Simulation summary

PBEsol ΔSCF on r2SCAN+rVV10 geometries run on bare, distorted (100) surface of cubic TaN, N atom (bonded to 2 C and Hf) of intact adsorbed Hf(NEtMe)4, surface coverage 0.65 nm⁻² (remark: not checked against measurements; the thin slab distorts; the surface is metastable, as it has a lower form; the slab is probably too thin, so it may be 0.4 eV off; the hole is probably overscreened in this small cell; a charge-transfer final state, so the main line may lie higher) finished: core-level N 1s binding-energy shift (relative to N bonded to 2 C and Hf in gaseous Hf(NEtMe)4, after adding the adsorbate-free surface's work function) = -0.31 eV
PBEsol ΔSCF on r2SCAN+rVV10 geometries run on bare Ir(111), N atom (bonded to 2 C and Hf) of intact adsorbed HfCp(NMe2)3, coverage 0.98 per nm² (remark: not checked against measurements; partly dissociated, with a bond stretched by over 18%; the hole is probably overscreened in this small cell; a charge-transfer final state, so the main line may lie higher) finished: core-level N 1s binding-energy shift (relative to N bonded to 2 C and Hf in gaseous HfCp(NMe2)3, a mean over 3 such atoms, after adding the adsorbate-free surface's work function) = 0.36 eV
HSE06 ΔSCF on r2SCAN+rVV10 geometries run on α-cristobalite SiO2(101) with 4.9 single silanols per nm², N atom (in C7H14HfN3; bonded to 2 C and Hf; accepting an H bond from O) of the adsorbed product of the step O-Hf(C5H5)(NMe2)2* + N2H4 → O-Hf(C5H5)(NMe2)(NHNH2)* + HNMe2 (earlier: HfCp(NMe2)3 binds at O-H and loses NMe2 as HNMe2), coverage 0.61 per nm² (remark: not checked against measurements; the product may have lower forms) finished: nitrogen 1s core-electron binding-energy shift relative to N bonded to 2 C and Hf in gaseous HfCp(NMe2)3, averaged over 3 such atoms = 0.72 eV
r2SCAN ΔSCF on HSE06 geometries run on Si3N4-covered Si(111), N atom (bonded to 3 Si at 1.71 to 1.76 Å; 3.9 Å from the defect's centre; 4.3 Å into the amorphous Si3N4 from the interface) at an N vacancy (charge +1; 3.6 Å into the amorphous Si3N4 from the interface) in a stack (remark: atoms' shifts narrowly missed their lab check; one small model of the interface; atoms move off their sites) finished: N 1s core-level shift relative to the same atom in the defect-free structure = 0.87 eV
PBEsol ΔSCF on r2SCAN+rVV10 geometries run on hydroxylated monoclinic HfO2(-111), with 2.3 terminal OH and 2.3 bridging OH per nm², N atom (in C6H17HfN3; bonded to 2 C and Hf, and to Hf of the surface; N-C 1.48 Å, N-Hf 2.18 Å, N-surface Hf 2.39 Å) of the adsorbed product of the step O-Hf(NMe2)3* + O → O-Hf(NMe2)2(NMeCH2)* + OH (earlier: Hf(NMe2)4 binds at O-H and loses NMe2 as HNMe2), coverage 0.76 per nm² (remark: not checked against measurements; the product may have lower forms) finished: N 1s binding energy shift relative to N bonded to 2 C and one Hf in gas-phase TDMAH = 0.23 eV
HSE06 ΔSCF on r2SCAN geometries run on hexagonal La2O3 in P-3m1, F on O's site next to N on O's site, charge 0, on the O site with 6 La at 2.73 Å and the O site with 4 La at 2.37 to 2.45 Å, atom: N with 4 La at 2.33 to 2.41 Å and 3 O at 2.97 to 2.99 Å, part of the defect (remark: such values missed their lab check) finished: ΔEB(N 1s) relative to N_O (q = -1) = 0.15 eV
r2SCAN ΔSCF run on HfZrO4 in Pc, Ga on Hf's site next to N on O's site, polar orthorhombic phase, Hf and Zr in alternate (001) planes, charge +2, on the O site with 2 Hf at 2.12 to 2.24 Å and 2 Zr at 2.15 to 2.26 Å, atom: N with 2 O at 1.44 to 1.47 Å, 1 Ga at 1.96 Å and 2 Zr at 2.44 to 2.84 Å, part of the defect (remark: such values missed their lab check) finished: ΔEB(N 1s) relative to N_O (q = -1) = 6.37 eV, initial-state contribution to the N 1s core-level shift relative to substitutional N on the O site in charge state -1 = 5.88 eV, final-state component of the N 1s CLS (vs. N_O with q = -1) = 0.49 eV
PBEsol ΔSCF on HSE06 geometries run on Si4O5N2-covered Si(001), N atom (bonded to 3 Si at 1.71 to 1.93 Å; 4.2 Å from the defect's centre; 4.1 Å into the amorphous Si4O5N2 from the other interface) at a Si dangling bond (backed by two N and one O) with added O (charge -1; 2.7 Å into the amorphous Si4O5N2 from the interface) in a stack (remark: atoms' shifts narrowly missed their lab check; one small model of the interface) finished: N 1s binding energy shift relative to the average inside the defect-free amorphous Si4O5N2 = -1.64 eV, N 1s binding energy shift due to initial-state effects, relative to the line averaged over the interior of the amorphous Si4O5N2 before the defect is introduced = -1.24 eV, final-state relaxation component of the nitrogen 1s photoemission shift from the average line inside the amorphous Si4O5N2 before the defect is introduced = -0.40 eV
PBEsol ΔSCF on r2SCAN geometries run on 2H-AlN, Ga_Al–V_Al, charge -3, atom: N with 3 Al at 1.78 to 1.80 Å, 2.1 Å from the defect (remark: such values missed their lab check) finished: N 1s core-level shift (CLS) referenced to the ideal bulk crystal = -2.91 eV
HSE06 ΔSCF on r2SCAN+rVV10 geometries run on clean amorphous InGaZnO4, N atom (bonded to 2 C and Hf, and to Zn of the surface) of intact adsorbed HfCp(NMe2)3, surface coverage 0.86 nm⁻² (remark: not checked against measurements; one small patch, and a learned potential made the glass) finished: nitrogen 1s core-electron binding-energy shift relative to N bonded to 2 C and Hf in gaseous HfCp(NMe2)3, averaged over 3 such atoms = 1.50 eV
r2SCAN ΔSCF on r2SCAN+rVV10 geometries run on a-Al2O3 (7.2 OH/nm²), N atom (in C11H24N3Zr; bonded to H, 2 C and Zr; donating an H bond to O) of reacted ZrCp(NMe2)3 (turned into C11H24N3Zr (with H from the slab, on O)), surface coverage 0.45 nm⁻² (remark: not checked against measurements; one small patch, and a learned potential made the glass; the surface is metastable, as it has a lower form; other products may be lower) finished: ΔEB(N 1s) referenced to the mean of 3 N atoms bonded to 2 C and Zr in gas-phase CpZr(NMe2)3 = 1.99 eV, initial-state part of the N 1s shift (relative to N bonded to 2 C and Zr in gaseous ZrCp(NMe2)3, a mean over 3 such atoms) = 2.13 eV, final-state (screening) part of the N 1s shift (relative to N bonded to 2 C and Zr in gaseous ZrCp(NMe2)3, a mean over 3 such atoms) = -0.14 eV
RPBE ΔSCF on r2SCAN+rVV10 geometries run on bare, unpassivated (110) NiAl, N atom (in a molecule with no bond to the surface; bonded to 2 C and Ta; N-C 1.45 Å, N-Ta 1.97 Å) of intact adsorbed Ta(NMe2)5, surface coverage 1.08 nm⁻² (remark: not checked against measurements; the hole is probably overscreened in this small cell; a charge-transfer final state, so the main line may lie higher) finished: core-level N 1s binding-energy shift (relative to N bonded to 2 C and Ta in gaseous Ta(NMe2)5, 1.45, 1.45 and 1.98 Å from its heavy neighbours, after adding the adsorbate-free surface's work function) = 0.16 eV
PBEsol ΔSCF on r2SCAN+rVV10 geometries run on surface-hydroxylated m-ZrO2(-111) (4.5 OH_br/nm²), N atom (bonded to 2 C and Si) of intact adsorbed SiH(NMe2)3, surface coverage 0.75 nm⁻² (remark: not checked against measurements; a bond of the surface opens) finished: N 1s XPS chemical shift vs. gas-phase SiH[N(CH3)2]3 (N bonded to 2 C and Si) = 0.02 eV
PBEsol ΔSCF on r2SCAN+rVV10 geometries run on clean (10-10) surface of β-Si3N4, N atom (bonded to 2 C and Hf, and to Si of the surface; one of 2 alike) of intact adsorbed Hf(NMe2)4, surface coverage 0.76 nm⁻² (remark: not checked against measurements; at best metastable, as a reacted form is lower; a bond of the surface opens) finished: N 1s binding energy shift relative to N bonded to 2 C and one Hf in gas-phase TDMAH = 2.98 eV
PBEsol ΔSCF on r2SCAN geometries run on MgO in #225, Al_Mg–N_O, charge 0, atom: N with 1 Al at 1.90 Å and 5 Mg at 2.07 to 2.14 Å, part of the defect (remark: such values missed their lab check) finished: ΔEB(N 1s) relative to N_O (q = -1) = 0.97 eV
RPBE ΔSCF on r2SCAN+rVV10 geometries run on clean C54-TiSi2(001), N atom (bonded to H, C and Si) of intact adsorbed SiH2(NHtBu)2, surface coverage 0.64 nm⁻² (remark: not checked against measurements; the thin slab distorts; the surface is metastable, as it has a lower form; at best metastable, as a reacted form is lower) finished: core-level N 1s binding-energy shift (relative to N bonded to H, C and Si in gaseous SiH2(NHtBu)2, after adding the adsorbate-free surface's work function) = -1.25 eV
PBEsol ΔSCF on r2SCAN+rVV10 geometries run on F–Si(100)(2×1) with one Si–F bond per dimer atom, N atom (bonded to 3 Si of the surface) of reacted NF3 (split into N (on Si) and 3 × F (on Si)), surface coverage 0.85 nm⁻² (remark: not checked against measurements; other products may be lower) finished: ΔBE(N 1s) vs. gas-phase NF3 (reference N bonded to 3 F) = -10.08 eV
RPBE ΔSCF on r2SCAN+rVV10 geometries run on bare Cu(111) slab, N atom (bonded to 2 C and Hf, and to Cu of the surface; one of 3 alike) of intact adsorbed HfCp(NMe2)3, surface coverage 0.67 nm⁻² (remark: not checked against measurements) finished: core-level N 1s binding-energy shift (relative to N bonded to 2 C and Hf in gaseous HfCp(NMe2)3, a mean over 3 such atoms, after adding the adsorbate-free surface's work function) = 0.36 eV
PBEsol ΔSCF on r2SCAN+rVV10 geometries run on Ge(100)-(2×1), with one OH and one H on each dimer, and every OH on the same side of the row, N atom (in C8H25HfN4; bonded to 2 C and Hf; one of 2 alike) of reacted Hf(NMe2)4 (turned into C8H26HfN4O (with H2O from the slab, on Ge and O)), coverage 0.78 per nm² (remark: not checked against measurements; other products may be lower) finished: N 1s binding energy shift relative to N bonded to 2 C and one Hf in gas-phase TDMAH = -1.25 eV
HSE06 ΔSCF run on fully strained Al0.25Ga0.75N epilayer on GaN(0001), N atom (bonded to 1 H at 1.01 Å and 3 Ga at 1.95 Å; bonded to the added H; 6.3 Å into the Al0.25Ga0.75N from the interface at the Ga face (0001) of GaN) at interstitial H (charge +1; 5.3 Å into the Al0.25Ga0.75N from the interface at the Ga face (0001) of GaN) in a stack (remark: atoms' shifts narrowly missed their lab check; one small model of the interface; the alloy is an ordered stand-in; includes this model's interface dipole) finished: N 1s binding energy minus its average over interior sites of the GaN without the defect = 1.16 eV
r2SCAN ΔSCF on HSE06 geometries run on Si3N4 on polar Al0.25Ga0.75N surfaces, N atom (bonded to 1 H at 1.02 Å and 2 Si at 1.75 to 1.81 Å; 2.7 Å from the defect's centre; 2.2 Å into the amorphous Si3N4 from the interface at the N face (000-1) of Al0.25Ga0.75N) at an N vacancy (charge 0; spin moment 1 μB; 3.7 Å into the amorphous Si3N4 from the interface at the N face (000-1) of Al0.25Ga0.75N) in a stack (remark: atoms' shifts narrowly missed their lab check; one small model of the interface; the mean of any spin-split line; the carrier is trapped on other atoms nearby; includes this model's interface dipole) finished: N 1s binding energy minus its average over interior sites of the Al0.25Ga0.75N without the defect = 0.60 eV
HSE06 ΔSCF on r2SCAN+rVV10 geometries run on bare, unpassivated (10-10) GaN, N atom (bonded to 2 C and Si, and to Ga of the surface) of intact adsorbed SiMe3(NMe2), surface coverage 1.01 nm⁻² (remark: not checked against measurements; at best metastable, as a reacted form is lower) finished: ΔBE(N 1s) vs. N bonded to 2 C and 1 Si in Me3SiNMe2(g) = 1.02 eV
r2SCAN ΔSCF on r2SCAN+rVV10 geometries run on bare NiSi(010), in the setting Pnma, whose b is the shortest axis, N atom (bonded to 2 C and Ta; N-C 1.45 to 1.46 Å, N-Ta 2.05 Å) of intact adsorbed Ta(NMe2)5, coverage 0.44 per nm² (remark: not checked against measurements; the thin slab distorts; the surface is metastable, as it has a lower form; at best metastable, as a reacted form is lower; a charge-transfer final state, so the main line may lie higher) finished: core-level N 1s binding-energy shift (relative to N bonded to 2 C and Ta in gaseous Ta(NMe2)5, a mean over 5 such atoms, after adding the adsorbate-free surface's work function) = 0.66 eV, final-state (screening) part of the N 1s shift (relative to N bonded to 2 C and Ta in gaseous Ta(NMe2)5, a mean over 5 such atoms, after adding the adsorbate-free surface's work function) = -1.72 eV
r2SCAN ΔSCF run on amorphous SiO2 layer between (001)-oriented TiN electrodes with an additional 1.7 oxygen atoms per square nanometre, N atom (bonded to 5 Ti at 2.04 to 2.11 Å; 2.1 Å from the defect's centre; 2.2 Å into the electrode from the electrode's outer plane) at a Ti vacancy (in the electrode's outer plane) in a stack (remark: atoms' shifts narrowly missed their lab check; one small model of the interface) finished: N 1s core-level shift relative to the same atom in the defect-free structure = -0.73 eV
PBEsol ΔSCF on HSE06 geometries run on Al2O3/GaN(0001), N atom (bonded to 3 Ga at 1.84 to 1.87 Å; 2.0 Å from the defect's centre; 4.2 Å into the GaN from the interface at the Ga face (0001) of GaN) at a Ga vacancy (charge +2; spin moment 1 μB; 3.4 Å into the GaN from the interface at the Ga face (0001) of GaN) in a stack (remark: atoms' shifts narrowly missed their lab check; one small model of the interface; the glass has partly ordered; the mean of any spin-split line; includes a wider rearrangement of the stack; atoms move off their sites; not converged with the cell's size) finished: N 1s core-level shift relative to the same atom in the defect-free structure = -1.17 eV
PBEsol ΔSCF on HSE06 geometries run on SiO2/Si3N4 stack, N atom (bonded to 2 Si at 1.61 Å with an angle of 122°; 3.3 Å from the defect's centre; 6.4 Å into the amorphous Si3N4 from the other interface) at interstitial Si (charge -2; 5.8 Å into the amorphous Si3N4 from the interface) in a stack (remark: atoms' shifts narrowly missed their lab check; one small model of the interface; includes a wider rearrangement of the stack; a bond of the stack has broken) finished: N 1s core-level shift relative to the same atom in the defect-free structure = -3.08 eV, N 1s chemical shift due to initial-state effects, relative to the same atom in the defect-free system = -2.57 eV, N 1s ΔBE, final-state part (with defect minus without, same atom) = -0.51 eV
HSE06 ΔSCF run on Si3N4 on polar GaN surfaces, N atom (bonded to 3 Si at 1.72 to 1.73 Å; 2.8 Å from the defect's centre; 3.5 Å into the amorphous Si3N4 from the interface at the Ga face (0001) of GaN) at an N vacancy (charge +3; 5.1 Å into the amorphous Si3N4 from the interface at the Ga face (0001) of GaN) in a stack (remark: atoms' shifts narrowly missed their lab check; one small model of the interface; includes a wider rearrangement of the stack; a lower structure may be missing) finished: N 1s core-level shift relative to the same atom in the defect-free structure = 1.14 eV
PBEsol ΔSCF on HSE06 geometries run on SiO2 on polar Al0.25Ga0.75N surfaces, N atom (bonded to 1 Al at 1.90 Å and 3 Ga at 1.95 to 1.97 Å; 3.9 Å from the defect's centre; 5.9 Å into the Al0.25Ga0.75N from the interface at the N face (000-1) of Al0.25Ga0.75N) at interstitial H (charge -1; 4.5 Å into the Al0.25Ga0.75N from the interface at the N face (000-1) of Al0.25Ga0.75N) in a stack (remark: atoms' shifts narrowly missed their lab check; one small model of the interface) finished: N 1s binding energy minus its average over interior sites of the Al0.25Ga0.75N without the defect = -0.27 eV, ΔE_init(N 1s) relative to the mean binding energy inside defect-free Al0.25Ga0.75N = -0.27 eV, screening contribution to the N 1s core-level shift, referenced to the average inside the Al0.25Ga0.75N without the defect = 0.00 eV
PBEsol ΔSCF on r2SCAN+rVV10 geometries run on hydroxylated β-Ga2O3(010) at a terminal OH coverage of 5.8 nm⁻² and a bridging OH coverage of 5.8 nm⁻², N atom (in H3N2; bonded to 2 H and N; accepting an H bond from O, donating an H bond to O) of the adsorbed product of the step OH* + N2H4 → NHNH2* + H2O, surface coverage 0.73 nm⁻² (remark: not checked against measurements; the product may have lower forms) finished: N 1s core-electron binding energy shift (ΔCEBE) relative to N bound to 2 H and N in an isolated N2H4 molecule = -1.28 eV
RPBE ΔSCF on r2SCAN+rVV10 geometries run on ruthenium (0001) bearing a complete H adlayer in the fcc positions, N atom (in C8H23N2Si; bonded to 2 C and Si) of reacted SiH2(NEt2)2 (turned into C8H23N2Si (with H from the slab, on Ru)), surface coverage 0.63 nm⁻² (remark: not checked against measurements; other products may be lower) finished: core-level N 1s binding-energy shift (relative to N bonded to 2 C and Si in gaseous SiH2(NEt2)2, after adding the adsorbate-free surface's work function) = -0.11 eV
PBEsol ΔSCF on HSE06 geometries run on Al2SiO5/GaN(0001), N atom (bonded to 4 Ga at 1.92 to 2.00 Å; 2.0 Å from the defect's centre; 1.5 Å into the GaN from the interface at the Ga face (0001) of GaN) at a Ga dangling bond (backed by three N) (charge 0; spin moment 1 μB; 0.8 Å into the GaN from the interface at the Ga face (0001) of GaN) in a stack (remark: atoms' shifts narrowly missed their lab check; one small model of the interface; the mean of any spin-split line) finished: N 1s binding energy minus its average over interior sites of the GaN without the defect = 0.02 eV
HSE06 ΔSCF run on HfO2/GaN(0001), N atom (bonded to 1 O at 1.48 Å and 3 Ga at 1.95 to 1.99 Å; 0.0 Å from the defect's centre; 0.9 Å into the GaN from the interface at the N face (000-1) of GaN) at an N dangling bond (backed by three Ga) (charge +1; 0.9 Å into the GaN from the interface at the N face (000-1) of GaN) in a stack (remark: atoms' shifts narrowly missed their lab check; one small model of the interface; the defect has rebonded away from its first site) finished: N 1s core-level shift relative to the same atom in the defect-free structure = 1.40 eV